Computed values

When tetragonal C1 Cr1 N1 W1 (I-4m2) (at 6 GPa) is calculated with LDA, the net moment is 0.37 μB per atom.

We ran PBEsol on Ag2CoSnS4 (Fmm2) and found that its net moment is 0.00 μB per atom.